DFT results

Compound; Symmetry; Case; Functional; Remark; Result
3R-TaS2; R3m; -2% biaxial strain in the (0001) plane; rVV10; -; computed bandgap energy 0.00 eV
La4Sc2O9; Cm; -; HSE12s; -; maximum zone-centre vibrational frequency of the computational cell 627.0 cm-1
Ti6Nb2VZn3; Cmmm; -1.2% biaxial strain in the (001) plane; r²SCAN; -; "lattice constant a 4.489 Å; lattice parameter b 13.50 Å; length of lattice vector c 6.311 Å; crystal density 6.253 g/cm3; average nearest-neighbor distance 2.713 Å; minimum distance from V to its nearest neighbors 2.694 Å"
BaNi3; R-3m; ε_[0001] = +2%, uniaxial; r²SCAN; -; average volume per atom 19.5 A^3/atom
MgPbSSe; C2/m; -; HISS; -; B0 63 GPa
ScAlN2; P-4m2; -1% equibiaxial strain in (110); PBEsol on HSE06 bands + SOC; -; "isotropically averaged hole mobility (T = 300 K) 54.84 cm²/Vs; 300 K average hole mobility in the plane of the applied strain 64.59 cm²/Vs; hole mobility μh normal to the plane of strain at 300 K 35.34 cm²/Vs"
InAsS3; C2/m; -; r2SCAN+D3(BJ); -; computed smallest direct gap 1.572 eV
CaScLi2Ga2; P-3m1; +4.5% equibiaxial strain in (0001); GGA-PBEsol; -; frequency of the lowest Γ-point optical mode (negative values denote imaginary frequencies) 70.91 cm-1
AlBAsSb; Pmm2; +0.5% biaxial strain in the (001) plane; GGA-PBEsol; -; average volume per atom 20.7 A^3/atom
Ti8NbVCo2; I4/mmm; -; PET-OMat-S (machine-learned potential); doubtful: it relaxed to a cell whose proportions differ from the given one's by over 8%; "modulus of rigidity (Hill average) 20.24 GPa; Young's modulus (Voigt–Reuss–Hill average) 57.55 GPa; maximum zone-centre vibrational frequency of the computational cell 277.1 cm-1; enthalpy of mixing ΔH_mix from the P4/mmm end members Ti4NbCo and Ti4VCo 14.38 meV atom⁻¹; Poisson's ratio νH in the Hill approximation 0.422; longitudinal sound velocity vl (polycrystalline) 5.116 km s⁻¹"
1T-niobium disulphide; -; -; GFN1-xTB (tight binding); -; average volume per atom 15.3 A^3/atom
WGe; P2_13; ε_[111] = -4.5%, uniaxial; HSE; -; frequency of the lowest Γ-point optical mode (negative values denote imaginary frequencies) 59.83 cm-1
Al6PAs5; P-4m2; -; GFN1-xTB (tight binding); without LO-TO splitting; highest optical phonon frequency at Γ 413 cm-1
RbLi2YCl6; R-3; P = 2 GPa; r²SCAN; -; computed smallest direct gap 5.959 eV
CdHgSTe; Pm; -; PET-OMat-S (machine-learned potential); -; B0 41 GPa
HfZr3S3Se5; P3m1; -; rVV10; doubtful: the gap is so narrow that the bands may be inverted; direction-averaged hole mass mh (harmonic mean) 0.269 m0
KPt2Se3; R-3m; -; r²SCAN; -; average volume per atom 25.7 A^3/atom
LiCdP; R-3m; -; GGA-PBEsol; -; formation energy from the elements -0.42 eV atom⁻¹
CuMgPtSb; F-43m; -; PET-OMAD-S (machine-learned potential); doubtful: the cell is unstable against strain in DFT; "elastic modulus C11 84.19 GPa; elastic modulus C12 116.5 GPa; elastic modulus C44 20.92 GPa"
La4Au3Zn; P4/mmm; P = 8 GPa; r2SCAN+SOC; -; density of electronic states g(E) within roughly 0.2 eV on either side of the Fermi level 0.772 states/eV per atom
Cr2InGaO6; Pm; -; GGA-PBEsol; -; "density of electronic states g(E) within roughly 0.2 eV on either side of the Fermi level 0.112 states/eV per atom; spin polarisation near the Fermi level 88.65 %; modulus of rigidity (Hill average) 59.73 GPa; Young's modulus (Voigt–Reuss–Hill average) 161.1 GPa; maximum spin magnetic moment on a single atom 2.527 μ_B; Poisson's ratio νH in the Hill approximation 0.348"
MgZn2P2; P-3m1; -; evGW0@r2SCAN; -; computed smallest direct gap 2.286 eV
Cu5Sn; R32; -; mBEEF; doubtful: it includes the strain energy of another functional's geometry; formation energy from the elements 0.00 eV atom⁻¹
KRb2BP2; I4/mmm; -; GGA-PBEsol; -; electron effective mass 0.44 m0